Computed values

Calculations on Pb2ZrTiO6 [Pmm2] with PBE yield a lattice constant a of 4.066 Å, a lattice constant b of 5.776 Å, a lattice constant c of 5.943 Å, a density of 7.728 g/cm³ and a mean distance to the nearest neighbour of 2.050 Å.
With PBE, we obtain for Ta₂O₅ [#25] (uniaxial [100] strain of -1.5%) a lattice constant a of 3.808 Å, a lattice constant b of 7.404 Å, a lattice constant c of 6.259 Å, a density of 8.315 g/cm³, a mean distance to the nearest neighbour of 1.935 Å and a shortest distance from O to its first shell of neighbours of 1.918 Å. When unstrained Ta2O5 (phase not stated) is measured, the density is 8.2 g/cm³ (given as specific gravity).